DFT results

At the vdW-DF3-opt1 level, a neutral vacant Ge site (Va_Ge) (site 3 of 9) in Sn7Ge9 in Cm, no. 8 (Sn-rich limit, 48-atom supercell) (remark: doubtful: it includes the strain energy of another functional's geometry) shows a defect formation energy of 0.2 eV.
According to HSE06 hybrid DFT, a neutral Hf-on-Zn antisite (Hf_Zn) in ZnHf4N2 in P2_1/m, no. 11 (28 atoms per supercell, pure elements as reference) (remark: doubtful: it includes the strain energy of another functional's geometry) has a defect formation energy of 3.4 eV.